Simulation summary

monoclinic Au2Ca2Cu3 in C2/m, under uniaxial strain of +2.4% in the [001] direction by DFT (r2SCAN) -> distance from copper to the furthest atom in its first coordination sphere 3.180 Å, average Poisson strain -0.816 %